## adsorbate-free MgO(100), ligand transfer O* + SF4 → O-SF3* + F*, which hands F to a top Mg atom (originally bonded to 5 O), 1.41 nm² cell
r²SCAN+rVV10 results
length of the newly formed F-Mg bond in the product: 1.82 Å
length of the newly formed S-O bond in the product: 1.53 Å